Computed values

formula & system & method & remark & result \\
\hline
pristine Co(0001) & surface Co atom (bonded to 9 Co, and to 2 C and Ru of the adsorbate; 0.1 Å above the adsorbate-free surface's top heavy atom) beside intact adsorbed tricarbonyl(1,3-cyclohexadiene)ruthenium, surface coverage 1.19 nm⁻² & PBEsol ΔSCF on r2SCAN+rVV10 geometries & its lab check passed, but had no case like this; its calibration, in a metal, may not carry over; about the mean of a spin-split line & E_B(Co 2p3/2) (E_F = 0, calibrated to one experimental line) 778.31 eV \\
hydroxylated monoclinic ZrO2 (-111) facet with 4.5 μ-OH groups per nm² & Co atom (bonded to 7 C) of intact adsorbed CoCp(CO)2, surface coverage 0.75 nm⁻² & PBEsol ΔSCF on r2SCAN+rVV10 geometries & its lab check passed, but had no case like this; its calibration, in a metal, may not carry over; less sure for a transition metal in a compound & Co 2p3/2 binding energy (referenced to the vacuum level of the adsorbate-free surface, calibrated to one measured line) 786.04 eV \\